We ran HSE06 on an O vacancy near the interface between amorphous Al2O3 and bixbyite In2O3(001), Al2O3 on top (layer: amorphous Al2O3, distance from interface 1: 5.2 Å, bonded atoms: 3 Al) (remark: one site in one model; one charge is only metastable; the defect moves or rebonds away from this site; not converged with the cell's size; this method missed its lab check) and found that its transition level above valence band of bixbyite In2O3 (+1/0) is 4.15 eV, its transition level below conduction band of bixbyite In2O3 (+1/0) is -1.55 eV, its transition level above valence band of amorphous Al2O3 (+1/0) is 4.11 eV and its transition level below conduction band of amorphous Al2O3 (+1/0) is 1.33 eV.